DFT results

## Pt5ZrSc4 [P4/mmm]
DFT (r2SCAN) results
Im ε_inter at ħω = 0.5 eV: 37
Im ε_inter at ħω = 0.75 eV: 15
Im ε_inter at ħω = 1 eV: 11
Im ε_inter at ħω = 1.25 eV: 13
Im ε_inter at ħω = 1.5 eV: 9.7
Im ε_inter at ħω = 2 eV: 7.4

## RhSbS4 [C2/m]
r2SCAN+rVV10 results
average Rh Bader charge: 0.64 e
average Sb Bader charge: 1.65 e
average S Bader charge: -0.57 e

## Au3Ge [Pmm2]
DFT (r2SCAN) results
L*: 86
a*: 0.00
CIELAB b*: 8
CIELAB chroma C*: 8

## CoAs4F18 [P21/c]
r2SCAN+U+rVV10 results
bulk-to-shear modulus ratio: 1.74
longitudinal sound velocity: 3.12 km/s
transverse wave speed cT: 1.78 km/s
vm: 1.98 km/s
Debye temp.: 248 K
minimum lattice thermal conductivity: 0.66 W m-1 K-1